According to r2SCAN+rVV10, the etch step (*Ge)(*GeH)GeF2 + HF(g) → (*GeH)GeF3 + *GeH (HF breaking the Ge-Ge back bond; once the site has reacted with 1 HF) on Ge(110) with a single hydrogen atom chemisorbed on each first-layer germanium atom (in-plane cell area of 1.36 nm²) has a length of the new Ge-F bond in the product of 1.74 Å and a length of the new Ge-H bond in the product of 1.54 Å.